DFT results

compound	space group	system	method	remark	result
o-HfO₂	Pca2₁, #29	Sr on the Hf site (Sr_Hf), in its lowest form at each charge	HSE06	not checked against measurements	lowest principal elastic dipole moment at charge 0 (positive sign: defect expands the lattice) 16.5 eV; median of the three elastic dipole tensor eigenvalues for the defect with charge 0 (positive when the crystal tends to expand) 18.5 eV; elastic dipole tensor, max. principal value (q = 0, > 0 for expansion) 26.3 eV
4H-SiC	P63mc	Be on C's site, in its lowest form at each charge	r2SCAN	the same atoms are lower as another defect; not checked against measurements	lowest principal value of the elastic dipole tensor for q = -2, E_F = E_VBM (positive = expansive) 12.8 eV; middle eigenvalue of the elastic dipole tensor, charge state -2, E_F at the valence band maximum (positive for lattice expansion) 12.8 eV; largest elastic dipole eigenvalue at charge -2, Fermi energy at the valence-band maximum (positive if the lattice expands) 20.7 eV